hydroxylated (101) face of α-cristobalite SiO2 with 4.9 OH nm⁻² present as single silanols, band of the O-C stretch of CH3 bonded to O (the 2nd highest in wavenumber of 3 such; one mode per cell) at the reacting site before the step O-Hf(OMe)3* + H2S → O-Hf(OMe)2(SH)* + MeOH (earlier: Hf(OMe)4 monomer binds at O-H and loses OMe as MeOH), in-plane cell area of 1.6 nm²; rev-vdW-DF2 (remark: such values missed their lab check in r2SCAN+rVV10); harmonic normal-mode frequency 1075 cm⁻¹
bare (0001) facet of β-phase Si3N4, band of the C-H stretch of CH3 bonded to two Si (the 3rd highest in wavenumber of 3 such; one mode per cell) at the reacting site after the step SiMe3(NMe2) → SiMe3* + NMe2*, in-plane cell area of 1.5 nm²; PBEsol (remark: such values missed their lab check in r2SCAN+rVV10; the product may have lower forms); harmonic normal-mode frequency 2115 cm⁻¹